Compound & System & Theory & Remark & Stable charge with the Fermi level at the VBM of Si [e] & Stable charge with the Fermi level at the CBM of Si [e] \\
\hline
H interstitial close to the Si(110)/SiO₂ interface & 7.5 Å into Si from interface 2, 2 Si bonds at q = +1, 1 Si bonds at q = -1 & DFT-HSE06 & one site in one model; shallow levels aren't counted & 1 & -1 \\